Computed values

tetragonal ordered Hf0.5Zr0.5Ge0.5Si0.5O4 [#82] was studied in MACE-MPA-0 (machine-learned potential), where its shear modulus (Hill average) equals 90.69 GPa, its Young's modulus (Hill average) equals 238.8 GPa, its elastic constant C11 equals 389.3 GPa, its elastic constant C12 equals 165.6 GPa, its elastic constant C13 equals 142.1 GPa and its elastic constant C33 equals 298.1 GPa.

monoclinic Bi4Sb2Te9 [#12] was studied in PET-OMAD-S+D3(BJ) (machine-learned potential), where its shear modulus (Hill average) equals 19.45 GPa, its Young's modulus (Hill average) equals 50.74 GPa and its Poisson's ratio (Hill average) equals 0.305.